Simulation summary

According to DFT-r2SCAN, the P_Si–V_Si center in beta-Si₃N₄ (space group P6₃/m, hexagonal) (remark: the host may rearrange around P_Si–v_Si(-2); P_Si–v_Si can rearrange into a lower defect; v_Si can rearrange into a lower defect) has an E_b (isolated defects minus complex) for (P_Si–V_Si) (q = -2) formed from P_Si (q = +1) + V_Si (q = -3) of 2.28 eV.
According to DFT-HSE06, the (010) surface of BaGa₂SiS₆ (space group P1, triclinic) (S termination above Ba, from the bulk band edges) has an ionization potential (IP) of 6.23 eV.
According to r2SCAN+rVV10 with HSE06 band edges, the As_Se defect in Ba₂TeSe₂ (space group I4/mmm, tetragonal) (defect formation energy minimized over growth conditions) has a formation energy (charge +1, Fermi level at VBM) of 1.54 eV, a formation energy (charge 0, Fermi level at VBM) of 1.78 eV and a formation energy (charge -1, Fermi level at VBM) of 2.61 eV.
According to DFT-HSE06, the Al_Zr–Si_Hf center in ordered Hf₀.₅Zr₀.₅O₂ (space group Pc, monoclinic) (chemically ordered alloy) (remark: the host may rearrange around Al_Zr–Si_Hf(+2); the host may rearrange around Al_Zr(+1)) has an E_b (isolated defects minus complex) for (Al_Zr–Si_Hf) (q = +2) formed from Al_Zr (q = +1) + Si_Hf (q = +1) of 0.77 eV.
According to DFT-HSE06, Si on B's site in Mg3(BO3)2 (space group Pnnm) has a (-1/+1) CTL above the VBM of 5.31 eV and a (-1/+1) CTL below the CBM of 1.95 eV.
According to r2SCAN+rVV10 with HSE06 band edges, the Br_Se defect in Si₂Se (space group Cmcm, orthorhombic) has a (0/+1) CTL above the VBM of 0.32 eV and a donor ionization energy (0/+1) of 0.18 eV.
At the DFT-r2SCAN level, the neutral V_Te defect in Sc₆TeO₁₂ (space group R3̄, rhombohedral) (tellurium chemical potential at its upper limit) shows an E_f of 11.14 eV.
According to r2SCAN+rVV10 with HSE06 band edges, the Hᵢ defect in ZnAs₂O₄ (space group P2₁/c, monoclinic) (remark: further charges may be stable) has a ZPL position for hole capture by a center of charge -1 of 3.27 eV, a relaxation energy for hole capture in charge state -1 of 1.66 eV, a PL peak position for radiative hole capture by the -1 charge state of 1.60 eV and a PL band width W(300 K) for hole capture by the -1 state of 0.77 eV.